Simulation summary

* β-Si3N4(0001) covered with NH2 (6.0 nm⁻²) and NH (6.0 nm⁻²), band of the N-H stretch of weakly hydrogen-bonded NH2 bonded to Hf and Si (the lower in wavenumber of 2 such; one mode per cell) at the reacting site after the step N-H* + HfI4 → N-HfI3* + HI, 1.5 nm² per periodic cell: r2SCAN+rVV10 (remark: not checked against measurements; the product may have lower forms) out-of-plane IR intensity per cell 40 km/mol
* O-covered Ir(111) (0.25 ML, fcc sites, 2×2), C atom (in C7H9; bonded to 3 C) of the adsorbed product of the step Ru(EtCp)2 → Ru(EtCp)* + EtCp*, θ = 0.98 nm⁻²: RPBE ΔSCF on r2SCAN+rVV10 geometries (remark: its lab check passed, but had no case like this; the product may have lower forms) C 1s BE (vs. EF, one-point calibration to experiment) 283.51 eV